## trigonal HgRe2O8 (P-3)
r2SCAN+rVV10 shifted to the HSE06 gap results
n∞: 1.95
optical dielectric constant: 3.79
refractive index at a wavelength of 589 nm: 2.00
birefringence in the long-wavelength limit: 0.034
Δn(589 nm): 0.035
Vd: 26

## triclinic ReP2O7 (P-1)
r2SCAN shifted to the HSE06 gap results
n∞: 1.74
optical dielectric constant: 3.01
refractive index at a wavelength of 589 nm: 1.77
birefringence in the long-wavelength limit: 0.052
Δn(589 nm): 0.060
Vd: 29

## monoclinic PdRuBr6 (C2/m)
r2SCAN+rVV10 shifted to the HSE06 gap results
n∞: 2.72
optical dielectric constant: 7.39
refractive index at a wavelength of 589 nm: 3.14
birefringence in the long-wavelength limit: 0.450
Δn(589 nm): 0.594
lowest photon energy with direct absorption coefficient α_dir ≥ 1 μm⁻¹: 1.54 eV

## trigonal Rb3Pb2NiF9 (P-3m1)
r2SCAN+U shifted to the HSE06 gap results
n∞: 1.62
optical dielectric constant: 2.62
refractive index at a wavelength of 589 nm: 1.64
birefringence in the long-wavelength limit: 0.004
Δn(589 nm): 0.004
Vd: 36

## KCuFe2Cl8 (P-3)
r2SCAN+U+rVV10 shifted to the HSE06 gap results
n∞: 2.11
optical dielectric constant: 4.46
refractive index at a wavelength of 589 nm: 3.24
birefringence in the long-wavelength limit: 0.100
Δn(589 nm): 1.128
lowest photon energy with direct absorption coefficient α_dir ≥ 1 μm⁻¹: 1.93 eV

## cubic Sr4MnSn3O12 (Im-3m)
r2SCAN+U shifted to the HSE06 gap results
n∞: 2.03
optical dielectric constant: 4.13
refractive index at a wavelength of 589 nm: 2.10
Vd: 19
lowest photon energy with direct absorption coefficient α_dir ≥ 1 μm⁻¹: 3.56 eV
computed absorption onset energy minus bandgap: 0.33 eV

## CsSn2VF8 (P-1)
r2SCAN+U shifted to the HSE06 gap results
n∞: 1.64
optical dielectric constant: 2.68
refractive index at a wavelength of 589 nm: 1.66
birefringence in the long-wavelength limit: 0.067
Δn(589 nm): 0.078
Vd: 34

## monoclinic CsKNi(CN)4 (C2/c)
r2SCAN shifted to the HSE06 gap results
n∞: 1.64
optical dielectric constant: 2.69
refractive index at a wavelength of 589 nm: 1.67
birefringence in the long-wavelength limit: 0.238
Δn(589 nm): 0.253
Vd: 38

## tetragonal Rb3Cr(O2)4 (I-42m)
r2SCAN shifted to the HSE06 gap results
n∞: 1.76
optical dielectric constant: 3.08
refractive index at a wavelength of 589 nm: 1.79
birefringence in the long-wavelength limit: 0.027
Δn(589 nm): 0.023
Vd: 26

## monoclinic Tl2PbThSe4 (P2/m)
r2SCAN+rVV10 shifted to the HSE06 gap results
n∞: 3.01
optical dielectric constant: 9.05
refractive index at a wavelength of 589 nm: 3.54
birefringence in the long-wavelength limit: 0.025
Δn(589 nm): 0.287
lowest photon energy with direct absorption coefficient α_dir ≥ 1 μm⁻¹: 2.05 eV

## Rb2FeF5 (Pnma)
r2SCAN+U shifted to the HSE06 gap results
n∞: 1.50
optical dielectric constant: 2.25
refractive index at a wavelength of 589 nm: 1.51
birefringence in the long-wavelength limit: 0.004
Δn(589 nm): 0.005
Vd: 55

## monoclinic PbMgSn2Cl8 (P2/m)
r2SCAN shifted to the HSE06 gap + spin-orbit coupling results
n∞: 2.05
optical dielectric constant: 4.21
refractive index at a wavelength of 589 nm: 2.15
birefringence in the long-wavelength limit: 0.042
Δn(589 nm): 0.037
Vd: 14

## orthorhombic AgCrTiS4 (I212121)
r2SCAN shifted to the HSE06 gap results
n∞: 3.50
optical dielectric constant: 12.3
refractive index at a wavelength of 589 nm: 3.23
birefringence in the long-wavelength limit: 0.142
Δn(589 nm): 0.227
lowest photon energy with direct absorption coefficient α_dir ≥ 1 μm⁻¹: 0.81 eV

## Na2ZnNiF6 (P21/c)
r2SCAN+U shifted to the HSE06 gap results
n∞: 1.46
optical dielectric constant: 2.13
refractive index at a wavelength of 589 nm: 1.47
birefringence in the long-wavelength limit: 0.001
Δn(589 nm): 0.001
Vd: 78

## monoclinic CsTlSnSe3 (C2/m)
r2SCAN+rVV10 shifted to the HSE06 gap results
n∞: 2.45
optical dielectric constant: 6.03
refractive index at a wavelength of 589 nm: 2.75
birefringence in the long-wavelength limit: 0.231
Δn(589 nm): 0.339
lowest photon energy with direct absorption coefficient α_dir ≥ 1 μm⁻¹: 2.48 eV

## monoclinic LaMnSe3 (P21/c)
r2SCAN+rVV10 shifted to the HSE06 gap results
n∞: 4.18
optical dielectric constant: 17.5
refractive index at a wavelength of 589 nm: 2.79
birefringence in the long-wavelength limit: 1.607
Δn(589 nm): 0.690
lowest photon energy with direct absorption coefficient α_dir ≥ 1 μm⁻¹: 0.45 eV

## tetragonal Pb2ZnF6 (P42/ncm)
r2SCAN shifted to the HSE06 gap + spin-orbit coupling results
n∞: 1.77
optical dielectric constant: 3.13
refractive index at a wavelength of 589 nm: 1.79
birefringence in the long-wavelength limit: 0.026
Δn(589 nm): 0.027
Vd: 44

## Tl2CuRhF6 (Fm-3m)
r2SCAN shifted to the HSE06 gap results
n∞: 2.63
optical dielectric constant: 6.93
refractive index at a wavelength of 589 nm: 4.96
lowest photon energy with direct absorption coefficient α_dir ≥ 1 μm⁻¹: 1.74 eV
computed absorption onset energy minus bandgap: 0.30 eV
lowest photon energy with direct absorption coefficient α_dir ≥ 10 μm⁻¹: 1.83 eV

## triclinic Mn2SnV3(PO4)6 (P1)
r2SCAN+U shifted to the HSE06 gap results
n∞: 1.81
optical dielectric constant: 3.29
refractive index at a wavelength of 589 nm: 1.66
birefringence in the long-wavelength limit: 0.041
Δn(589 nm): 0.323
lowest photon energy with direct absorption coefficient α_dir ≥ 1 μm⁻¹: 1.69 eV

## monoclinic Mg2FeO3 (Cm)
r2SCAN+U shifted to the HSE06 gap results
n∞: 1.87
optical dielectric constant: 3.48
refractive index at a wavelength of 589 nm: 1.90
birefringence in the long-wavelength limit: 0.022
Δn(589 nm): 0.033
Vd: 31
measured: Mg2FeO3 (phase not stated): refractive index = 1.95 (at 589 nm)

## karrooite (magnesium dititanate) (Cmcm)
r2SCAN shifted to the HSE06 gap results
n∞: 2.09
optical dielectric constant: 4.37
refractive index at a wavelength of 589 nm: 2.15
birefringence in the long-wavelength limit: 0.094
Δn(589 nm): 0.100
Vd: 25
measured: refractive index = 2.11 (at 589 nm, least principal value)

## Nb4Rh5Bi5 (I-4)
r2SCAN shifted to the HSE06 gap results
n∞: 4.44
optical dielectric constant: 19.7
refractive index at a wavelength of 589 nm: 6.20
birefringence in the long-wavelength limit: 0.021
Δn(589 nm): 0.281
lowest photon energy with direct absorption coefficient α_dir ≥ 1 μm⁻¹: 1.67 eV

## monoclinic Na3Ca2PuO6 (C2/m)
r2SCAN shifted to the HSE06 gap results
n∞: 1.82
optical dielectric constant: 3.32
refractive index at a wavelength of 589 nm: 1.86
birefringence in the long-wavelength limit: 0.076
Δn(589 nm): 0.083
Vd: 33

## monoclinic K2ZnP4O12 (Cc)
r2SCAN shifted to the HSE06 gap results
n∞: 1.56
optical dielectric constant: 2.45
refractive index at a wavelength of 589 nm: 1.57
birefringence in the long-wavelength limit: 0.014
Δn(589 nm): 0.015
Vd: 82